DFT results

r²SCAN+rVV10 with HSE06 band edges gives AgGaTe₂(101) (I4̄2d) on an Ag₂SiS₃(001) (P2₁/c) substrate a valence band discontinuity ΔE_v (positive if higher in AgGaTe₂) of 0.60 eV and a conduction band discontinuity ΔE_c (positive if higher in AgGaTe₂) of -0.85 eV.
r²SCAN with HSE06 band edges gives ZrMo₂/diamond(111) (remark: this method failed its lab check) an E_c − E_F at the interface of 4.18 eV and an E_F − E_v at the interface of 1.12 eV.
r²SCAN with hybrid band edges predicts that amorphous Ta0.6Ga0.4O2.1 on Si (remark: a learned potential made the glass; this method failed its lab check) has a conduction band discontinuity ΔE_c (positive if higher in Ta₀.₆Ga₀.₄O₂.₁) of 0.589 eV and a valence band discontinuity ΔE_v (positive if higher in Si) of 4.351 eV.
r²SCAN gives RuAl/SiGe(110) an interfacial energy per unit area (γ_int) of 0.37 J/m2.
r²SCAN gives interstitial Cl at the Al₀.₅Ga₀.₅As/GaAs(001) interface (1.56×10¹⁴/cm²) an E_seg (relative to bulk Al₀.₅Ga₀.₅As) of -0.03 eV and a shift in band alignment of Al₀.₅Ga₀.₅As with respect to GaAs of 0.06 eV.
r²SCAN+rVV10 gives Si₃Ge(112) (P4̄m2) [diamond structure (110)] on an InGaP₂(112) (P4̄m2) [zincblende (110)] substrate (remark: not checked against measurements) a valence band discontinuity ΔE_v (positive if higher in Si₃Ge) of 0.33 eV and a conduction band discontinuity ΔE_c (positive if higher in Si₃Ge) of -0.59 eV.
r²SCAN+rVV10 predicts that MgGeP₂(110) (I4̄2d) on a GaSe(0001) (P6̄m2) substrate has a work of interfacial separation of 0.21 J/m2, a closest atomic contact across the interface of 3.41 Å and an interfacial dipole of 0.16 eV.
HSE predicts that interstitial Li at the Ge/Si₀.₂₅Ge₀.₇₅(001) interface (1.59×10¹⁴/cm²) (remark: the alloy is an ordered stand-in) has an interstitial energy in the Si₀.₂₅Ge₀.₇₅ interior with respect to the main interface site of -0.05 eV, an interfacial interstitial energy relative to the main interface site of 0.00 eV and an E(interstitial in Ge interior) − E(main interface site) of 0.03 eV.
r²SCAN+rVV10 with HSE06 band edges predicts that HfO₂(110) (Pca2₁) on a Cs₂ZrCl₆(110) (Fm3̄m) substrate has a valence band discontinuity ΔE_v (positive if higher in HfO₂) of 0.77 eV and a conduction band discontinuity ΔE_c (positive if higher in HfO₂) of 1.89 eV.
r²SCAN+rVV10 with HSE06 band edges gives P-4m2 HgCdTe2(001) [zincblende (100)] on Pm-3m Mg3NF3(100) a valence band discontinuity ΔE_v (positive if higher in HgCdTe₂) of 1.51 eV and a conduction band discontinuity ΔE_c (positive if higher in HgCdTe₂) of -3.54 eV.
r²SCAN predicts that an AgGa gate on ZrO₂ (remark: a learned potential made the glass) has a workfunction of the detached gate metal of 4.179 eV and an unrelaxed work of adhesion of 0.758 J/m2.
HSE06 with spin–orbit coupling gives Si/Si0.3125Ge0.6875 on Si0.75Ge0.25(001) a conduction band discontinuity ΔE_c (positive if higher in Si₀.₃₁₂₅Ge₀.₆₈₇₅) of 0.401 eV, a valence band discontinuity ΔE_v (positive if higher in Si) of -0.592 eV, a calculated E_g(Si) of 0.961 eV and a calculated E_g(Si₀.₃₁₂₅Ge₀.₆₈₇₅) of 0.771 eV.
r²SCAN+rVV10 predicts that Al(111) on top of YF₃(111) has an equilibrium interfacial distance d_0 of 1.85 Å.
r²SCAN+rVV10 gives Ir(111) on GaPO4(01−12) (berlinite structure) an equilibrium interfacial distance d_0 of 2.09 Å.
r²SCAN with HSE06 band edges gives ScPd2Ga on InAlAs2(110) (remark: this method failed its lab check) an E_c − E_F at the interface of 0.25 eV and an E_F − E_v at the interface of 1.11 eV.
r²SCAN gives Cr3Si on CdZnTe2(001) an interfacial energy per unit area (γ_int) of 1.73 J/m2.
r²SCAN+rVV10 predicts that Cr₃C₂(001) (Pnma) on a CaO(100) (Fm3̄m) substrate has a closest atomic contact across the interface of 1.89 Å and an interfacial dipole of 3.53 eV.
r²SCAN gives La on Si(110) an interfacial energy per unit area (γ_int) of -1.72 J/m2.
r²SCAN+rVV10 with HSE06 band edges gives Zr₃GeO₈(001) (I4̄2m) on a HfO₂(001) (Pbca) substrate a valence band discontinuity ΔE_v (positive if higher in Zr₃GeO₈) of -0.06 eV and a conduction band discontinuity ΔE_c (positive if higher in Zr₃GeO₈) of -0.35 eV.
r²SCAN+rVV10 with HSE06 band edges gives P4/nmm CaHI(001) on F-43m GaSb(100) a valence band discontinuity ΔE_v (positive if higher in CaHI) of -2.40 eV and a conduction band discontinuity ΔE_c (positive if higher in CaHI) of 0.90 eV.
HSE06 with spin–orbit coupling gives Al0.5Ga0.5As/AlAs on AlAs(001) a conduction band discontinuity ΔE_c (positive if higher in AlAs) of -0.253 eV, a valence band discontinuity ΔE_v (positive if higher in Al₀.₅Ga₀.₅As) of 0.301 eV, a calculated E_g(Al₀.₅Ga₀.₅As) of 1.945 eV and a calculated E_g(AlAs) of 1.992 eV.
r²SCAN+rVV10 predicts that YSi₂(101̄1) (P6/mmm) on an YInO₃(112̄0) (P6₃cm) substrate (remark: this method failed a lab check: work of separation) has a work of interfacial separation of 1.09 J/m2.
r²SCAN with HSE06 band edges predicts that YPb₃/diamond(110) (remark: this method failed its lab check) has an E_c − E_F at the interface of 4.07 eV and an E_F − E_v at the interface of 1.22 eV.
r²SCAN with hybrid band edges predicts that 4H-SiC covered by Ca₀.₇Zr₀.₃O₁.₃ (remark: a learned potential made the glass) has a valence band discontinuity ΔE_v (positive if higher in 4H-SiC) of 2.578 eV.
r²SCAN gives Zr₂Ga/6H-SiC(0001̄) an interfacial energy per unit area (γ_int) of 0.99 J/m2.
r²SCAN+rVV10 with HSE06 band edges predicts that HfO₂(110) (Fm3̄m) on a ZrCoBi(110) (F4̄3m) substrate has a valence band discontinuity ΔE_v (positive if higher in HfO₂) of -3.60 eV and a conduction band discontinuity ΔE_c (positive if higher in HfO₂) of 0.54 eV.
r²SCAN+rVV10 predicts that Ce(111) on top of TiSi(001) has an equilibrium interfacial distance d_0 of 2.16 Å.
r²SCAN+rVV10 gives Ta(110) on Pt2Si(101) (ThH2 structure) an equilibrium interfacial distance d_0 of 2.14 Å.
r²SCAN+rVV10 gives Zr₅Te₄(100) (I4/m) on a PbSe(110) (Fm3̄m) substrate (remark: this method failed a lab check: work of separation) a work of interfacial separation of 0.50 J/m2.
r²SCAN+rVV10 predicts that P63/mmc Tm(10-11) on F-43m BN(110) (remark: this method failed a lab check: work of separation) has a work of interfacial separation of 2.26 J/m2.
r²SCAN with hybrid band edges predicts that GaN covered by Ge₀.₉Zn₀.₁O₁.₉ (remark: a learned potential made the glass) has a valence band discontinuity ΔE_v (positive if higher in GaN) of 2.011 eV.
r²SCAN with HSE06 band edges predicts that ZrNi/AlN(0001̄) (remark: this method failed its lab check) has an E_c − E_F at the interface of 2.18 eV and an E_F − E_v at the interface of 3.43 eV.